Computed values

PBEsol at r2SCAN's lattice gives interstitial C (Cᵢ) in 3C-silicon carbide [#216] (3C polytype, charge +2, D2d symmetry, local vibrational mode: the 2nd highest of 2, an asymmetric Si-C-Si stretch, degenerate, in a phonon gap) (remark: its lab check passed, but had no case like this) a ν_harm of 705 cm-1.
LAK on r2SCAN geometries gives an H atom (of a hydroxyl; nearest O at 0.973 and 1.97 Å; its O has Ga at 1.93 Å (which has 5 O), Ga at 2.09 Å (4 O)) at interstitial H (charge -1; as a hydroxyl; nearest metals Ga at 2.4 Å, Ga at 2.5 Å, Ga at 2.6 Å, Ga at 2.8 Å and Zn at 3.0 Å) in amorphous Ga-Zn oxide (Ga:Zn = 2:1) (remark: such values missed their lab check, which had only other elements; a learned potential made the glass; metals trap two of the electrons; includes a lasting rearrangement of the glass) a ²H quadrupole coupling constant C_Q of 0.267 MHz and an EFG asymmetry parameter η of 0.02.
HSE06-D3(BJ)//r2SCAN+rVV10 gives the etch step (*Ge)GeH2Cl + H2O(g) → *GeH + GeH2Cl(OH)(g) (H2O breaking the last Ge-Ge back bond) on H/Ge(111) at a coverage of one H on every top-layer Ge atom (1.25 nm² cell) (remark: r2SCAN+rVV10 missed its lab check on barriers) an Ea (from the adsorbed state) of 1.71 eV, a ΔETS vs. isolated reactants of 1.49 eV and a reverse barrier from the adsorbed products of 1.15 eV.
HSE06 ΔSCF on r2SCAN geometries predicts that a Ga atom (neighbours O at 1.84, 1.85 and 1.86 Å; H at 1.56 Å; nearest metal Ga at 3.13 Å; 1.56 Å from the defect) at an O vacancy holding two H (charge 0; as two H on metals; the missing O was bonded to 1 In and 2 Ga; nearest metals Ga at 2.0 Å, In at 2.1 Å, Ga at 2.5 Å, In at 3.0 Å and Ga at 3.4 Å) in a-InGaZnO (In:Ga:Zn = 2:3:1) (remark: not checked against measurements; a learned potential made the glass) has a Ga 2p core-level shift (CLS) from the mean Ga binding energy in the pristine film of -0.40 eV.